Computed values

BaLa$_{2}$O$_{6}$Sn [P4/mmm] was studied in DFT (r2SCAN), where its theoretical density equals 5.619 g/cc, its average nearest-neighbour interatomic distance equals 2.449 angstrom, its length of lattice vector a equals 4.529 angstrom, its lattice constant c equals 9.076 angstrom and its mean distance between the lanthanum site and the 6 closest atoms equals 2.266 angstrom.
Within DFT (r2SCAN), Ni$_{2}$RuSi$_{2}$ [I4/mmm] is found to have a theoretical density of 7.496 g/cc, an average nearest-neighbour interatomic distance of 2.329 angstrom, a length of lattice vector a of 3.454 angstrom, a lattice constant c of 10.20 angstrom and a mean distance between the ruthenium site and the 8 closest atoms of 2.689 angstrom.
Within hybrid DFT (HSE06), La$_{2}$N$_{2}$Se$_{2}$Ti [I4/mmm] is found to have a theoretical density of 6.524 g/cc, an average nearest-neighbour interatomic distance of 2.414 angstrom, a length of lattice vector a of 4.105 angstrom, a lattice constant c of 15.45 angstrom and a mean distance between the titanium site and the 4 closest atoms of 2.053 angstrom.
Br$_{3}$S [Cm] was studied in HSE06+D3, where its theoretical density equals 3.487 g/cc, its average nearest-neighbour interatomic distance equals 2.341 angstrom, its length of lattice vector a equals 6.806 angstrom, its unit-cell parameter b equals 11.43 angstrom, its lattice constant c equals 7.188 angstrom and its conventional unit cell angle β equals 112.2 °.
NaO$_{2}$Sb [C2/c] was studied in DFT (PBEsol), where its theoretical density equals 4.859 g/cc, its average nearest-neighbour interatomic distance equals 2.072 angstrom, its length of lattice vector a equals 7.457 angstrom, its unit-cell parameter b equals 7.420 angstrom, its lattice constant c equals 5.574 angstrom and its conventional unit cell angle β equals 128.4 °.
Within DFT (PBEsol), Al$_{2}$Fe$_{2}$Y [I4/mmm] (spins alternating (110) planes) is found to have a theoretical density of 5.315 g/cc and an average nearest-neighbour interatomic distance of 2.416 angstrom.
TaPtGe [Pnma] was studied in DFT (r2SCAN), where its theoretical density equals 15.54 g/cc, its average nearest-neighbour interatomic distance equals 2.519 angstrom, its length of lattice vector a equals 6.526 angstrom, its unit-cell parameter b equals 3.850 angstrom, its lattice constant c equals 7.630 angstrom and its mean distance between the tantalum site and the 15 closest atoms equals 3.026 angstrom.
SnIn2Se2Te2 [Imm2] was studied in DFT (r2SCAN), where its theoretical density equals 6.163 g/cc, its average nearest-neighbour interatomic distance equals 2.785 angstrom, its length of lattice vector a equals 5.893 angstrom, its unit-cell parameter b equals 6.075 angstrom, its lattice constant c equals 11.46 angstrom and its mean distance between the In site and its first-shell neighbors equals 2.903 angstrom.
As$_{2}$Br$_{3}$Fe$_{2}$N$_{3}$ [P1] was studied in rVV10, where its theoretical density equals 4.070 g/cc, its average nearest-neighbour interatomic distance equals 2.104 angstrom, its length of lattice vector a equals 5.431 angstrom, its unit-cell parameter b equals 5.433 angstrom, its lattice constant c equals 8.963 angstrom and its mean distance between the arsenic site and the 3 closest atoms equals 2.178 angstrom.
Within DFT (r2SCAN), BaO$_{4}$W [Cmcm] is found to have a theoretical density of 7.496 g/cc, an average nearest-neighbour interatomic distance of 2.018 angstrom, a length of lattice vector a of 3.965 angstrom, a unit-cell parameter b of 14.48 angstrom, a lattice constant c of 5.943 angstrom and a smallest separation between any tungsten atom and another atom of 1.812 angstrom. Measurements on BaO4W (tetragonal, I41/a) find a density of 6.35 g/cm³.
Within DFT (PBEsol), C15 LaNi$_{2}$ [Fd-3m] is found to have a theoretical density of 8.996 g/cc, an average nearest-neighbour interatomic distance of 2.705 angstrom, a length of lattice vector a of 7.233 angstrom and a mean distance between the lanthanum site and the 16 closest atoms of 3.032 angstrom. Experiment gives it a = 7.34 Å (C15).
Au$_{5}$Li [P-62m] was studied in DFT (PBEsol), where its theoretical density equals 16.70 g/cc, its average nearest-neighbour interatomic distance equals 2.829 angstrom, its length of lattice vector a equals 4.919 angstrom, its lattice constant c equals 4.705 angstrom and its mean distance between the lithium site and the 12 closest atoms equals 2.850 angstrom.
Li$_{4}$S$_{4}$Zr [I-42m] was studied in DFT (r2SCAN), where its theoretical density equals 2.083 g/cc, its average nearest-neighbour interatomic distance equals 2.438 angstrom, its length of lattice vector a equals 6.015 angstrom, its lattice constant c equals 10.89 angstrom and its mean distance between the lithium site and the 4 closest atoms equals 2.546 angstrom.
Within DFT (r2SCAN), Ga7N5P2 [R3m] is found to have a theoretical density of 5.374 g/cc, an average nearest-neighbour interatomic distance of 2.002 angstrom, a length of lattice vector a of 3.364 angstrom, a lattice constant c of 58.65 angstrom and a mean distance between the Ga site and its first-shell neighbors of 2.011 angstrom.
Within DFT (r2SCAN), Mg$_{8}$SeTe$_{7}$ [Fmm2] is found to have a theoretical density of 3.707 g/cc, an average nearest-neighbour interatomic distance of 2.729 angstrom, a length of lattice vector a of 9.042 angstrom, a unit-cell parameter b of 18.09 angstrom, a lattice constant c of 12.78 angstrom and a mean distance between the magnesium site and the 4 closest atoms of 2.770 angstrom.
Within DFT (PBEsol), AgPt$_{8}$ [I4/mmm] is found to have a theoretical density of 20.34 g/cc, an average nearest-neighbour interatomic distance of 2.770 angstrom, a length of lattice vector a of 8.320 angstrom, a lattice constant c of 3.937 angstrom and a mean distance between the Pt site and its first-shell neighbors of 2.918 angstrom.
HfNV$_{2}$ [P4/nmm] was studied in DFT (PBEsol), where its theoretical density equals 9.773 g/cc, its average nearest-neighbour interatomic distance equals 2.190 angstrom, its length of lattice vector a equals 3.150 angstrom, its lattice constant c equals 10.08 angstrom and its mean distance between the V site and its first-shell neighbors equals 2.543 angstrom.
Bi$_{2}$Li$_{3}$Sc [P-3m1] was studied in DFT (PBEsol), where its theoretical density equals 6.544 g/cc, its average nearest-neighbour interatomic distance equals 2.801 angstrom, its length of lattice vector a equals 4.541 angstrom, its lattice constant c equals 6.874 angstrom and its mean distance between the scandium site and the 14 closest atoms equals 3.313 angstrom.
CdIn$_{2}$S$_{4}$ [Fd-3m] was studied in DFT (r2SCAN), where its theoretical density equals 4.794 g/cc, its average nearest-neighbour interatomic distance equals 2.570 angstrom, its length of lattice vector a equals 10.92 angstrom and its mean distance between the indium site and the 6 closest atoms equals 2.630 angstrom. As measured, it has a density of 4.85 g/cm³ (cadmoindite, given as specific gravity) and a = 10.82 Å.
Within DFT (r2SCAN), Ta12SnRh3 [Fm-3] is found to have a theoretical density of 15.49 g/cc, an average nearest-neighbour interatomic distance of 2.649 angstrom, a length of lattice vector a of 10.37 angstrom and a mean distance between the tin site and the 12 closest atoms of 2.942 angstrom.
CdPRu$_{2}$ [Cmcm] was studied in DFT (r2SCAN), where its theoretical density equals 9.377 g/cc, its average nearest-neighbour interatomic distance equals 2.441 angstrom, its length of lattice vector a equals 3.075 angstrom, its unit-cell parameter b equals 13.20 angstrom, its lattice constant c equals 6.032 angstrom and its mean distance between the cadmium site and the 13 closest atoms equals 2.993 angstrom.
MnNiSi [P63/mmc] was studied in DFT (PBEsol), where its theoretical density equals 7.058 g/cc, its average nearest-neighbour interatomic distance equals 2.345 angstrom, its length of lattice vector a equals 3.907 angstrom, its lattice constant c equals 5.045 angstrom and its mean distance between the silicon site and the 11 closest atoms equals 2.483 angstrom. When it is measured, a = 4.04, c = 5.38 Å (hexagonal Ni2In type, 1273 K).
Within DFT (PBEsol), AlCoHgRh [F-43m] is found to have a theoretical density of 11.38 g/cc, an average nearest-neighbour interatomic distance of 2.642 angstrom, a length of lattice vector a of 6.103 angstrom and a mean distance between the mercury site and the 8 closest atoms of 2.642 angstrom.
I$_{6}$K$_{2}$MgPb [Fm-3m] was studied in hybrid DFT (HSE06), where its theoretical density equals 3.989 g/cc, its average nearest-neighbour interatomic distance equals 3.205 angstrom, its length of lattice vector a equals 12.13 angstrom and its mean distance between the magnesium site and the 6 closest atoms equals 2.901 angstrom.
Within DFT (r2SCAN), Ta2Hf5 [C2/m] is found to have a theoretical density of 14.18 g/cc, an average nearest-neighbour interatomic distance of 2.816 angstrom, a length of lattice vector a of 10.50 angstrom, a unit-cell parameter b of 4.894 angstrom, a lattice constant c of 5.756 angstrom and a conventional unit cell angle β of 96.70 °.
Within DFT (PBEsol), AgIn$_{3}$Sb$_{3}$ [I4mm] is found to have a theoretical density of 7.905 g/cc, an average nearest-neighbour interatomic distance of 3.126 angstrom, a length of lattice vector a of 3.237 angstrom, a lattice constant c of 32.77 angstrom and a mean distance between the silver site and the 12 closest atoms of 3.067 angstrom.
Hf$_{4}$N$_{3}$ [C2/m] was studied in DFT (r2SCAN), where its theoretical density equals 13.58 g/cc, its average nearest-neighbour interatomic distance equals 2.220 angstrom, its length of lattice vector a equals 10.66 angstrom, its unit-cell parameter b equals 3.203 angstrom, its lattice constant c equals 5.517 angstrom and its conventional unit cell angle β equals 100.9 °.
Within DFT (PBEsol), Ru2FeAl [Fm-3m] (+0.8% biaxial strain in the (110) plane) (remark: not the ground state) is found to have a theoretical density of 9.129 g/cc, an average nearest-neighbour interatomic distance of 2.551 angstrom, a min. Al–1NN distance of 2.553 angstrom, a longest Al bond length in the first coordination shell of 2.573 angstrom and a strain along the (110) plane normal of -0.541 %.
Within DFT (PBEsol), CoCu$_{3}$Ni$_{2}$Pt$_{2}$ [Pmmm] is found to have a theoretical density of 13.07 g/cc, an average nearest-neighbour interatomic distance of 2.556 angstrom, a length of lattice vector a of 3.615 angstrom, a unit-cell parameter b of 3.662 angstrom, a lattice constant c of 7.263 angstrom and a mean distance between the copper site and the 12 closest atoms of 2.574 angstrom.
Within rev-vdW-DF2, AsH$_{3}$ [Ama2] is found to have a theoretical density of 2.082 g/cc, an average nearest-neighbour interatomic distance of 1.543 angstrom and a mean distance between the arsenic site and the 3 closest atoms of 1.543 angstrom. As measured, AsH3 (phase not stated) has a density of 1.96 g/cm³ (103 K).
Within DFT (PBEsol), Ba$_{2}$CoNiSb$_{2}$ [P-6m2] is found to have a theoretical density of 6.523 g/cc, an average nearest-neighbour interatomic distance of 2.849 angstrom, a length of lattice vector a of 4.358 angstrom, a lattice constant c of 9.839 angstrom and a mean distance between the cobalt site and the 3 closest atoms of 2.516 angstrom.
Within r2SCAN+D3(BJ), S$_{2}$Se$_{4}$Sn$_{3}$Te$_{2}$Ti [P3m1] is found to have a theoretical density of 5.791 g/cc, an average nearest-neighbour interatomic distance of 2.737 angstrom, a length of lattice vector a of 3.728 angstrom, a lattice constant c of 24.76 angstrom and a mean distance between the tin site and the 6 closest atoms of 2.728 angstrom.